Computed values

| Compound | Space group | Case | Method | Cell volume per atom [Å3/atom] |
|---|---|---|---|---|
| Cd3Hg2S5 | R3m | -3% uniaxial strain along [0001] | PBEsol+D3 | 24.3 |